Calculated properties

Compound	Space group	Method	Result
FrLiMgTeSe	C222_1	PBEsol	static dielectric constant 9.3
TiRhAl6	P4/mmm	r²SCAN	density of states within about 0.2 eV of the Fermi level 0.264 states/eV per atom